When a (11-20)-oriented surface of Ta5Al3C [#193] is calculated with r2SCAN, the work function is 4.60 eV.